DFT results

Calculations on LiBaP in P-6m2 with DFT (r2SCAN) yield a volume of 25.4 Å³ per atom.